DFT results

With DFT-PBEsol, we obtain for cubic CaSn3Se4 (space group Pm-3m) a formation energy of -0.84 eV/atom.

Calculations on monoclinic Rb2LaBiTeS3 (space group Pm) with DFT-r2SCAN yield a calculated energy gap of 2.36 eV.

With DFT-r2SCAN, we obtain for Nb3Ru4Cu (space group I4/mmm) (-3.6% biaxial strain in the (001) plane, other dimensions held) a mean nearest-neighbour (NN) spacing of 2.587 angstrom, a d_min(Cu–first shell) of 2.634 angstrom and a maximum first-shell Cu–neighbour separation r_max of 3.014 angstrom.

With r2SCAN+D3(BJ), we obtain for monoclinic Sb2SSe2 (space group C2/m) a unit-cell parameter a of 6.894 angstrom, a b-axis length of 3.978 angstrom, a c of 9.793 angstrom, a calculated density of 5.517 g/cm³, a mean nearest-neighbour (NN) spacing of 2.799 angstrom and an average distance d_avg from Se to the 3 nearest atoms of 2.778 angstrom.

Calculations on tetragonal MgAl2Se4 (space group I-4) with DFT-HSE06 yield a lowest zone-center optical phonon frequency (negative if imaginary) of 83.27 1/cm.

Calculations on rhombohedral ZnCd3Te3Se (space group R3m) with DFT-PBEsol (remark: doubtful) yield a total (electronic + ionic) dielectric constant of 12.1.

Calculations on Cd4ZnSe2Te3 (space group R3m) with DFT-r2SCAN yield an orientationally averaged effective hole mass (harmonic average) of 0.230 mₑ.

Calculations on trigonal BaLaAu2Sn2 (space group P-3m1) with v2-sregTM yield a density of states within about 0.2 eV of the Fermi energy of 0.423 states/eV per atom.

With DFT-r2SCAN, we obtain for tetragonal Mg2YCo2 (space group I4/mmm) (remark: without LO-TO splitting) a maximum zone-center phonon frequency (no LO-TO splitting) of 323 1/cm.

With PET-MAD-S 1.6 (machine-learned potential), we obtain for tetragonal Sr2AgAu4Sb3 (space group P-4m2) a volume per atom of 24.8 Å3/atom.

Calculations on hexagonal LiCdAs (space group P6_3mc) with DFT-PBEsol yield a bulk elastic modulus of 51 GPa.

With HSE03, we obtain for trigonal CaLa2Te3 (space group P-3m1) (under +1.8% shear between [0001] and [1-100]) (remark: without LO-TO splitting) a maximum zone-center phonon frequency (no LO-TO splitting) of 174 1/cm.

With DFT-r2SCAN, we obtain for monoclinic In4AlN3Sb2 (space group Cm) a formation energy of -0.09 eV/atom.

Calculations on trigonal Zr2Ru (space group P-3m1) (in the Ta2Ru lattice) with AM05 yield a density of states within about 0.2 eV of the Fermi energy of 1.071 states/eV per atom.

With GW (G0W0 from LDA), we obtain for monoclinic Mg2Si2P3As (space group C2) a calculated energy gap of 1.87 eV.

Calculations on chalcopyrite MgSiP2 (at 1.5 GPa) with DFT-r2SCAN yield a lowest zone-center optical phonon frequency (negative if imaginary) of 129.9 1/cm, a directionally averaged lattice thermal conductivity κL at 300 K of 26.33 W/m-K, a κL perpendicular to c at 300 K of 26.57 W/m-K, a lattice thermal conductivity parallel to c (300 K) of 25.84 W/m-K and a mean phonon thermal conductivity κph at 300 K, excluding phonon-isotope scattering of 26.98 W/m-K.